DFT results

We ran r2SCAN meta-GGA on a Pb_Al center in alpha-aluminium oxide (net charge +1 e) (remark: such values missed their lab check, which had only other elements) and found that its initial-state Al 2p binding-energy shift from the perfect crystal (mean over 4 atoms 2.9 Å from the defect's centre) is 0.52 eV and its initial-state Al 2p binding-energy shift from the perfect crystal (mean over 2 atoms 3.2 Å from the defect's centre) is 0.37 eV.